Formula	Case	Method	Remark	Result
amorphous SiO2 carrying chemisorbed O-Co(C5H5)* (from CoCp2 + O-H*, CpH eliminated), 4.1 OH per nm²	reaction Co(C5H5)* + H2 → CoH* + CpH, 1.45 nm² surface unit cell, gas-phase pressure of 10 Pa	transition-state theory on r2SCAN+rVV10	not checked against measurements; a spin crossing wasn't calculated; one patch of a glass that a learned potential made; the precursor's own reaction is doubtful; the product can fall back, so it assumes a further step that takes 1 s; the slab has a lower form	log10(net TOF / s⁻¹) at 150 °C, without competing reactions -14.0; log10(net TOF / s⁻¹) at 250 °C, without competing reactions -12.7; log10(net TOF / s⁻¹) at 350 °C, without competing reactions -9.6; log10(net TOF / s⁻¹) at 450 °C, without competing reactions -7.3
bare W(110)	reaction MoCl5 → MoCl4* + Cl* at a full inhibitor layer of FC6H4NH2 (bound by FC6H4NH2 → C6H5NF* + ½ H2; 2.7 per nm²), less one molecule per cell,, 1.48 nm² cell, gas at 10 Pa	transition-state theory on r2SCAN+rVV10	not checked against measurements; the inhibitors move aside, over an unknown barrier; with estimated vibrations	Arrhenius activation energy of the reaction from the adsorbed state at 400 °C 0.35 eV; log10 of the pre-exponential factor for the reaction from the adsorbed state in s⁻¹ at 400 °C 13.2; log10 of the forward rate constant from the adsorbed state (s⁻¹) at 400 °C 10.6; decadic logarithm of the reverse reaction rate constant, k in s⁻¹, at 400 °C 2.3; lg of the reactive collision probability at the surface at 400 °C 0.0
amorphous HfO2 with 6.7 OH per nm²	reaction OH* + BuSH → SBu* + H2O (BuSH = butanethiol), 1.19 nm² cell, gas at 10 Pa	transition-state theory on rev-vdW-DF2//r2SCAN+rVV10	not checked against measurements; one patch of a glass that a learned potential made	Arrhenius activation energy for desorption of the gaseous product at 250 °C 0.73 eV; log10 of the rate coefficient for desorption of the gaseous product in s⁻¹ at 250 °C 9.5
Cu2O(100) with 5.6 bridging OH per nm² (a model of copper's native oxide), carrying the product of Ru(chd)(CO)3 → Ru(chd)(CO)2* + CO	H2 adsorbed, 1.43 nm² periodic slab model	rev-vdW-DF2//r2SCAN+rVV10	not checked against measurements	molecular adsorption energy (negative if bound) -0.08 eV
clean (100)-oriented TiN surface	tricarbonyl(trimethylenemethane)ruthenium adsorbed on a full inhibitor layer of trimethoxy(phenyl)silane (bound by SiPh(OMe)3 → SiC8H11O2* + CH3O*; 1.1 per nm²), less one molecule per cell,, 1.78 nm² periodic slab model	rev-vdW-DF2//r2SCAN+rVV10	not checked against measurements; its electronic state is in doubt	molecular adsorption energy (negative if bound) -0.76 eV
hydroxylated rutile SnO2(110) carrying 4.7 terminal OH per nm² and 4.7 bridging OH per nm²	reaction O-H* + MoCl5 → O-MoCl4* + HCl at a full inhibitor layer of (dimethylamino)trimethylsilane (bound by SiMe3(NMe2) + H* → SiC3H9* + C2H7N; 2.3 per nm²), less one molecule per cell,, 1.29 nm² surface unit cell, gas-phase pressure of 10 Pa	transition-state theory on r2SCAN+rVV10	not checked against measurements; sensitive to the slab's thickness; with estimated vibrations	Arrhenius activation energy of the reaction from the adsorbed state at 400 °C 0.85 eV; log10 of the pre-exponential factor for the reaction from the adsorbed state in s⁻¹ at 400 °C 13.2; log10 of the forward rate constant from the adsorbed state (s⁻¹) at 400 °C 6.8; decadic logarithm of the reverse reaction rate constant, k in s⁻¹, at 400 °C 5.4; lg of the reactive collision probability at the surface at 400 °C -0.4
bare copper(111)	reaction Hf(MeCp)2Me2 → Hf(MeCp)2Me* + Me* (Hf(MeCp)2Me2 = dimethylbis(methylcyclopentadienyl)hafnium), 1.48 nm² periodic slab model	r2SCAN+rVV10	this method missed its lab check on barriers	transition-state energy relative to the adsorbed state 0.67 eV; apparent barrier (transition state vs. separated reactants) -0.47 eV
a-Al2O3 at 7.2 OH nm⁻² with surface-bound O-Ru(C6H6)(chd·H)* from the Ru(C6H6)(chd) + O-H* step that moves H onto chd	reaction Ru(C6H6)(chd·H)* + H2 → RuH(C6H6)* + chd·H2, 1.11 nm² periodic slab model	r2SCAN+rVV10	one patch of a glass that a learned potential made; the slab has a lower form	H–C separation at the saddle point for the bond that forms 1.72 Å; Ru–H separation at the saddle point for the bond that forms 1.55 Å; H-H distance at the transition state, for a bond that the reaction breaks 1.83 Å; lower bound on the imaginary frequency along the reaction coordinate at the transition state 286 cm⁻¹
a-Si3N4 with 4.3 NH2/nm² and 4.3 NH/nm²	reaction N-H* + HfCl4 → N-HfCl3* + HCl at a full inhibitor layer of phenol (bound by phenol → C6H5O* + H*; 1.7 per nm²), 1.16 nm² surface unit cell, gas-phase pressure of 10 Pa	transition-state theory on HSE06-D3(BJ)//r2SCAN+rVV10	not checked against measurements; its edge-sharing tetrahedra may be unusually reactive; one patch of a glass that a learned potential made; the slab has a lower form; with estimated vibrations	log10(net TOF / s⁻¹) at 150 °C, without competing reactions 4.1; log10(net TOF / s⁻¹) at 250 °C, without competing reactions 4.1; log10(net TOF / s⁻¹) at 350 °C, without competing reactions 4.1
Si(100)-2×1 fully covered by H–Si–Si–OH dimers with the same orientation along the row	reaction O-H* + HfCp(NMe2)3 → O-Hf(NMe2)3* + CpH (HfCp(NMe2)3 = (cyclopentadienyl)tris(dimethylamido)hafnium), 1.18 nm² periodic slab model	ωB97M-V//r2SCAN+rVV10	r2SCAN+rVV10 missed its lab check on barriers; a higher saddle may lie on the way; a lower path may exist	transition-state energy relative to the adsorbed state 1.21 eV; apparent barrier (transition state vs. separated reactants) 0.15 eV
amorphous-like RuO2 layer on Ru(0001) with 3.8 surface OH per nm² (modelling Ru's native oxide)	reaction [C2H3O2]* + Ru(EtCp)2 → EtCp* + [C2H3O2]Ru(EtCp)* (Ru(EtCp)2 = bis(ethylcyclopentadienyl)ruthenium) at a full inhibitor layer of acetic acid (bound by AcOH + OH* → C2H3O2* + H2O; 3.8 per nm²), less one molecule per cell,, 1.57 nm² periodic slab model	optB88-vdW//r2SCAN+rVV10	not checked against measurements; from a constrained structure, not a true saddle; its electronic state is in doubt; one patch of a glass that a learned potential made; the reference layer relaxed to a lower form	apparent barrier (transition state vs. separated reactants) 1.21 eV; transition-state energy relative to the adsorbed state 2.34 eV
(2×1) oxygen-covered Mo(110) surface (½ ML in threefold sites)	reaction [C6H6N]* + MoO2Cl2 → Cl* + [C6H6N]MoO2Cl at a full inhibitor layer of aniline (bound by aniline → C6H6N* + ½ H2; 3.9 per nm²), less one molecule per cell,, 1.82 nm² periodic slab model	rev-vdW-DF2//r2SCAN+rVV10	not checked against measurements; a lower path may exist; the top may be a constrained point on the way into the layer	apparent barrier (transition state vs. separated reactants) -0.25 eV
bare ruthenium(0001)	reaction [C4H9Si]H* + Ru(EtCp)2 → [C4H9Si]Ru(EtCp)* + EtCpH (Ru(EtCp)2 = bis(ethylcyclopentadienyl)ruthenium) at a full inhibitor layer of butylsilane (bound by SiH3(nBu) → SiC4H10* + H2; 6.3 per nm²), 1.57 nm² periodic slab model	rev-vdW-DF2//r2SCAN+rVV10	not checked against measurements; from a constrained structure, not a true saddle; the reference layer relaxed to a lower form	apparent barrier (transition state vs. separated reactants) 10.46 eV; transition-state energy relative to the adsorbed state 11.09 eV
bare cubic-phase TaN(100) with a distortion	reaction Mo(cht)(CO)3 → Mo(cht)(CO)2* + CO* (Mo(cht)(CO)3 = tricarbonyl(cycloheptatriene)molybdenum), 1.54 nm² periodic slab model	optB88-vdW//r2SCAN+rVV10	not checked against measurements; a structure isn't fully relaxed; its electronic state is in doubt; the ideal slab's distortion is peculiar to this cell	reaction energy to the adsorbed products relative to the separated reactants (annealed surface) -2.73 eV
bare cobalt(0001)	tricarbonyl(1,3-cyclohexadiene)ruthenium adsorbed, 0.84 nm² periodic slab model	transition-state theory on rev-vdW-DF2//r2SCAN+rVV10	this method missed its lab check on desorption	kB T² d ln k_des/dT for molecular desorption at 250 °C 2.58 eV; log10 k_des (k_des in s⁻¹) for desorption of the intact molecule at 150 °C -10.4; log10 k_des (k_des in s⁻¹) for desorption of the intact molecule at 250 °C -4.5; log10 k_des (k_des in s⁻¹) for desorption of the intact molecule at 350 °C -0.5; log10 k_des (k_des in s⁻¹) for desorption of the intact molecule at 450 °C 2.4
amorphous MoO3 with 4.1 OH/nm² (model of the native oxide on Mo)	reaction O-[C4H12NSi]* + MoCl5 → O-MoCl4* + [C4H12NSi]Cl at a full inhibitor layer of bis(dimethylamino)dimethylsilane (bound by SiMe2(NMe2)2 + H* → SiC4H12N* + C2H7N; 2.0 per nm²), less one molecule per cell,, 1.46 nm² surface unit cell, gas-phase pressure of 10 Pa	transition-state theory on rev-vdW-DF2//r2SCAN+rVV10	not checked against measurements; an unconfirmed saddle; one patch of a glass that a learned potential made; with estimated vibrations	log10(net TOF / s⁻¹) at 250 °C, without competing reactions -4.6; log10(net TOF / s⁻¹) at 400 °C, without competing reactions -3.7; log10(net TOF / s⁻¹) at 550 °C, without competing reactions -3.0